DFT results

With SevenNet-0 (machine-learned potential), we obtain for PbGeCO [P3m1, trigonal] an elastic constant C11 of 89.87 GPa, an elastic constant C12 of 100.6 GPa, an elastic constant C13 of 16.58 GPa, an elastic constant C33 of 39.43 GPa and an elastic constant C44 of 2.72 GPa.
With r2SCAN, we obtain for Al4PAs2Sb [R3m, rhombohedral] (uniaxial strain ∥ [0001]: -0.5%) a min. optical phonon freq. at Γ (imag. as negative) of 53.19 cm^-1.
With PBEsol, we obtain for W2Rh3Co3 [Amm2] a cell volume per atom of 12.7 Å³/atom.
Calculations on In5Ga3O12 [P1] (+2% biaxial strain in the (001) plane, other dimensions held) with PBE yield a direction-averaged in-plane stress σ_ip (positive for tension) of 6.527 GPa.
With mBJ, we obtain for Pb2HfTiO6 [Fm-3m, cubic] (uniaxial strain ∥ [110]: +2.4%) a m_e* of 1.13 m₀.
Calculations on Sn2ZrTiO6 [P4mm, tetragonal] with HSE06 yield a calculated band-gap energy of 1.99 eV.
Calculations on LaNi3Pb2 [P6/mmm, hexagonal] (4.5 GPa) with PBE yield a density of states N(E) averaged over approximately E_F ± 0.2 eV of 1.084 states/eV per atom.
With r2SCAN, we obtain for ZrCoBi [F-43m] (-0.75% uniaxial strain along [110]) a cell volume per atom of 19.7 Å³/atom.
Calculations on Ti2RhAl [P4/mmm, tetragonal] with MACE-MPA-0 (machine-learned potential) (remark: doubtful: it relaxed to a cell whose proportions differ from the given one's by over 8%) yield a cell volume per atom of 15.3 Å³/atom.
With PBE+D3, we obtain for MgSiO3 [Cm, monoclinic] (+1.5% (100) biaxial strain, out-of-plane dimension fixed) a calculated band-gap energy of 1.45 eV. Measurements on unstrained MgSiO3 (enstatite, Pbca) find a band gap of 8.8 eV (300 K, normal-incidence specular reflectance).
Calculations on CaZnO2 [P3m1, trigonal] (+2% (0001) biaxial strain) with rigid-ion Morse (force field) yield a strain energy per atom of 6.568 meV atom⁻¹ and a direction-averaged in-plane stress σ_ip (positive for tension) of 4.538 GPa.
Calculations on NaFeO2 [C2/m, monoclinic] with r²SCAN+rVV10 (remark: doubtful) yield a calculated band-gap energy of 1.01 eV.
Calculations on MgPb4Se3Te2 [Cm] with SevenNet-l3i5 (machine-learned potential) yield a min. optical phonon freq. at Γ (imag. as negative) of -110.3 cm^-1.
Calculations on Al3P2Sb [P3m1] with PET-MAD-S 1.6 (machine-learned potential) yield an elastic constant C44 of 33.70 GPa, a ν_H of 0.271, a calculated Vickers hardness (empirical relation) of 5.519 GPa, an isotropic aggregate V_P of 6.077 km s⁻¹, a speed of sound (shear waves, polycrystal) of 3.407 km s⁻¹ and a Debye temperature from elastic constants of 395.5 K.
Calculations on Zr3CoAl2B [Fd-3m, cubic] with PBE yield a cell volume per atom of 16.6 Å³/atom.
Calculations on Ta3Si5 [P4/mmm] with PBEsol yield a formation energy from the elements of 0.00 eV atom⁻¹.